{"compound": "RbLiMgS2", "space_group": "I-4m2, #119", "method": "PBEsol", "elastic Debye temperature [K]": 283.6}
{"compound": "ScAl3AsS3", "space_group": "Immm, #71", "method": "PET-OMAD-S (machine-learned potential)", "elastic Debye temperature [K]": 312.8}
{"compound": "Ca3S2BrCl", "space_group": "Cm", "method": "PBEsol", "elastic Debye temperature [K]": 296.3}
{"compound": "scheelite-type YAsO4", "space_group": "I41/a", "method": "LDA", "elastic Debye temperature [K]": 563.5}